Simulation summary

Task: estimate the r2SCAN+D4 result for cubic CsGaH4 in #216.
Answer: minimum optical phonon frequency ω_min at the Γ point (imaginary modes negative) 77.25 cm^-1, direction-averaged optical dielectric constant 2.527, directionally averaged long-wavelength refractive index 1.590 and signed birefringence (nε − nω) 0.000

Q: What does PBEsol give for orthorhombic Mg2Sn2SSe3 in #25?
A: The minimum optical phonon frequency ω_min at the Γ point (imaginary modes negative) is -33.07 cm^-1.

Task: estimate the optB88-vdW result for orthorhombic YSeI in #59 (-2% isotropic strain within the (001) plane).
Answer: minimum optical phonon frequency ω_min at the Γ point (imaginary modes negative) 40.52 cm^-1

Task: estimate the PBEsol result for orthorhombic Ca4SSe3 in #65 (biaxially strained by -3.6% in the (001) plane, cell otherwise fixed).
Answer: minimum optical phonon frequency ω_min at the Γ point (imaginary modes negative) 83.56 cm^-1, direction-averaged optical dielectric constant 5.943 and directionally averaged long-wavelength refractive index 2.438

Q: What does r2SCAN give for rhombohedral CdGaBiSe in #160?
A: The minimum optical phonon frequency ω_min at the Γ point (imaginary modes negative) is 34.25 cm^-1.

Task: estimate the HSE06 result for orthorhombic V2Al in #63 (at 9 GPa).
Answer: minimum optical phonon frequency ω_min at the Γ point (imaginary modes negative) -54.54 cm^-1

Task: estimate the PET-OMat-S (machine-learned potential) result for trigonal Al3BN3P in #156.
Answer: minimum optical phonon frequency ω_min at the Γ point (imaginary modes negative) 126.6 cm^-1

Q: What does r2SCAN give for tetragonal NbPd2Pt in #123?
A: The minimum optical phonon frequency ω_min at the Γ point (imaginary modes negative) is 116.8 cm^-1.

Task: estimate the r2SCAN+D3(BJ) result for monoclinic KSnFI2 in #11 (-1.5% isotropic strain within the (001) plane).
Answer: minimum optical phonon frequency ω_min at the Γ point (imaginary modes negative) 36.91 cm^-1

Q: What does PET-OMAD-S (machine-learned potential) give for tetragonal TiNb2Ru3 in #123?
A: The minimum optical phonon frequency ω_min at the Γ point (imaginary modes negative) is 71.82 cm^-1.

Q: What does PBEsol give for trigonal CsRb3K2As2 in #156 (uniaxial strain ∥ [0001]: +2%, transverse dimensions constant)?
A: The minimum optical phonon frequency ω_min at the Γ point (imaginary modes negative) is 37.69 cm^-1.

Task: estimate the MACE-MPA-0 (machine-learned potential) result for hexagonal Zr4AsN2S in #187.
Answer: minimum optical phonon frequency ω_min at the Γ point (imaginary modes negative) 83.88 cm^-1

Q: What does rigid-ion Morse (force field) give for rutile-type ZrO2 (at 6 GPa)?
A: The minimum optical phonon frequency ω_min at the Γ point (imaginary modes negative) is 119.5 cm^-1.

Task: estimate the PET-MAD-S 1.6 (machine-learned potential) result for rhombohedral In2Al5Sb7 in #160.
Answer: minimum optical phonon frequency ω_min at the Γ point (imaginary modes negative) 22.80 cm^-1, direction-averaged lattice contribution to the thermal conductivity at 300 K 14.56 W/(m·K), κL perpendicular to c at 300 K 16.52 W/(m·K), c-axis phonon thermal conductivity κph at T = 300 K 10.64 W/(m·K) and κl,avg (300 K, no isotope scattering) 14.75 W/(m·K)

Q: What does PBEsol give for hexagonal CeCuGe in #194?
A: The minimum optical phonon frequency ω_min at the Γ point (imaginary modes negative) is 58.68 cm^-1.

Q: What does PBEsol give for CuSnBi in P63mc?
A: The minimum optical phonon frequency ω_min at the Γ point (imaginary modes negative) is 36.63 cm^-1.

Task: estimate the PBEsol result for MgHg2Sn2Se5 in R3m.
Answer: minimum optical phonon frequency ω_min at the Γ point (imaginary modes negative) 22.42 cm^-1

Task: estimate the r2SCAN result for tetragonal Sr2PtH4 in #139 (-1% isotropic strain within the (001) plane).
Answer: minimum optical phonon frequency ω_min at the Γ point (imaginary modes negative) 86.03 cm^-1

Task: estimate the BEEF-vdW result for cubic TiOsTl2 in #216.
Answer: minimum optical phonon frequency ω_min at the Γ point (imaginary modes negative) 27.99 cm^-1

Q: What does PBEsol give for tetragonal ZrIn2Ga in #139 (at 1 GPa)?
A: The minimum optical phonon frequency ω_min at the Γ point (imaginary modes negative) is 90.17 cm^-1.

Q: What does SevenNet-l3i5 (machine-learned potential) give for cubic MgTiCuZn in #216 (biaxially strained by +3% in the (110) plane, cell otherwise fixed)?
A: The minimum optical phonon frequency ω_min at the Γ point (imaginary modes negative) is 98.90 cm^-1.

Task: estimate the r2SCAN result for monoclinic Cd2SiO4 in #12.
Answer: minimum optical phonon frequency ω_min at the Γ point (imaginary modes negative) 77.59 cm^-1

Q: What does PBEsol give for orthorhombic In3Ga2P5 in #44?
A: The minimum optical phonon frequency ω_min at the Γ point (imaginary modes negative) is 58.98 cm^-1.

Q: What does HSEsol give for CoNi2Ga in P4/mmm?
A: The minimum optical phonon frequency ω_min at the Γ point (imaginary modes negative) is 184.7 cm^-1.

Task: estimate the r2SCAN result for YbCo2 in Fd-3m (+3% biaxial strain in the (001) plane).
Answer: minimum optical phonon frequency ω_min at the Γ point (imaginary modes negative) 113.5 cm^-1

Q: What does r2SCAN give for CsRbCl2 in P4/mmm?
A: The minimum optical phonon frequency ω_min at the Γ point (imaginary modes negative) is 48.24 cm^-1, the direction-averaged lattice contribution to the thermal conductivity at 300 K is 0.883 W/(m·K), the κL perpendicular to c at 300 K is 0.944 W/(m·K), the c-axis phonon thermal conductivity κph at T = 300 K is 0.760 W/(m·K) and the κl,avg (300 K, no isotope scattering) is 0.884 W/(m·K).

Q: What does PBEsol give for tetragonal HgCdC4N4S4 in #82?
A: The minimum optical phonon frequency ω_min at the Γ point (imaginary modes negative) is 30.26 cm^-1, the direction-averaged optical dielectric constant is 3.432, the directionally averaged long-wavelength refractive index is 1.853 and the signed birefringence (nε − nω) is -0.175.
As measured, it has a refractive index of 1.9814 (single crystal, at 589.3 nm, in the basal plane, 293 K).

Q: What does r2SCAN give for tetragonal HfTiAu2 in #99 (biaxially strained by -2.25% in the (001) plane, cell otherwise fixed)?
A: The minimum optical phonon frequency ω_min at the Γ point (imaginary modes negative) is 107.5 cm^-1.

Q: What does PBEsol give for hexagonal HfSiC2 in #186 (at 7.5 GPa)?
A: The minimum optical phonon frequency ω_min at the Γ point (imaginary modes negative) is 36.66 cm^-1.

Q: What does PET-OMat-S (machine-learned potential) give for ilmenite-type MnGeO3?
A: The minimum optical phonon frequency ω_min at the Γ point (imaginary modes negative) is 144.9 cm^-1.

Q: What does HSE06 give for tetragonal Sr2TiSnO6 in #87?
A: The minimum optical phonon frequency ω_min at the Γ point (imaginary modes negative) is -32.87 cm^-1.

Task: estimate the r2SCAN result for monoclinic K3EuBi2S6 in #12.
Answer: minimum optical phonon frequency ω_min at the Γ point (imaginary modes negative) 43.84 cm^-1